Simulation summary

Compound; Space group; Functional; Rigidity modulus [GPa]; Elastic modulus [GPa]
tetragonal Ba3ZrNb5O12; #129; r2SCAN; 111; 277
Sc7Al8WF48; R-3; r2SCAN; 36; 75
Tb4AgGa12; Im-3m; r2SCAN; 49; 121
monoclinic Zr5O2N; #15; r2SCAN; 110; 275
triclinic YCu8Mn7O16; #2; r2SCAN+U; 43; 115
tetragonal Fe11Os5; #123; r2SCAN; 119; 305
tetragonal HfZr3O8; #121; r2SCAN; 67; 180
tetragonal ZrGeTe; #129; LDA; 67; 165
hexagonal BaCuAs; #194; r2SCAN; 37; 92
tetragonal Ag2CuSbS4; #121; r2SCAN+rVV10; 17; 46
ScRh2Al; Fm-3m; r2SCAN; 95.8; 244
monoclinic Zn2AlO2N; #9; r2SCAN; 67; 177
Zn15NiV16O48; P1; r2SCAN+U; 54; 144
orthorhombic CsCeCdTe3; #63; r2SCAN+rVV10; 12; 31
tetragonal Ni2GaGe3; #115; r2SCAN; 44; 118
tetragonal LiCuP; #129; r2SCAN; 36; 92
tetragonal Sr10Bi4O3; #139; r2SCAN+rVV10; 22; 55
Ca8La8Fe8Sn7AsO48; P1; r2SCAN+U; 72; 189
CaMgS2; P3m1; r2SCAN; 19; 50
monoclinic Cu2HfTe3; #12; r2SCAN+rVV10; 28; 72
triclinic Y7Cu16TiO32; #1; r2SCAN+U; 72; 191
rhombohedral TiNbC2; #166; r2SCAN; 208; 502
orthorhombic Mn2FeGe3; #65; r2SCAN; 84; 206
Ni2ZrAl; Fm-3m; r2SCAN; 36; 100